Simulation summary

According to r2SCAN+rVV10, ScNdBr3 (space group C2/m) has a theoretical density of 4.79 g/cc and an E_hull (compound itself excluded from the hull) of 57 meV/atom. According to r2SCAN meta-GGA, Hg5TeSe4 (space group I-4) has a theoretical density of 7.84 g/cc, an E_hull (compound itself excluded from the hull) of 8 meV/atom, a cohesive energy of the solid of 1.71 eV atom⁻¹ and a density of states at the Fermi level of 0.01 per eV per atom. At the r2SCAN+rVV10 level, Ba3Lu4O9 (space group R3) shows a theoretical density of 8.16 g/cc, an E_hull (compound itself excluded from the hull) of -7 meV/atom and a cohesive energy of the solid of 6.72 eV atom⁻¹. According to r2SCAN meta-GGA, NdBO3 (neodymium borate) (space group P-1) has a theoretical density of 5.52 g/cc and an E_hull (compound itself excluded from the hull) of 6 meV/atom.